Computed values

With r²SCAN, we obtain for Cs2InSb (P21/m) (-0.5% uniaxial strain along [010]) (remark: doubtful) an electron effective mass of 1.02 electron masses.